Formula	System	Functional	Remark	Isotropic ⁶⁷Zn hyperfine coupling a [MHz]	Axial ⁶⁷Zn hyperfine coupling b (A∥ = a + 2b) [MHz]
zinc monoxide	Si–Ag defect pair (Si_Zn–Ag_Zn), charge +2, spin 1/2, about C1 symmetry, nucleus: Zn with 4 O at 1.96 to 1.98 Å, 3.1 Å from the atom with the most spin	PBEsol on HSE06 geometries	the isotropic part lacks core polarization	-5.18	-1.98